Computed values

HSE06 predicts that oxygen vacancy (V_O) close to the interface between amorphous SiO₂ and amorphous InGaZnO₄ (distance from interface 2 into the amorphous SiO₂: 0.1 Å) (remark: one site in one model; a metastable level; this method missed its lab check) has a +1/0 CTL referenced to the VBM of amorphous InGaZnO₄ of 1.33 eV.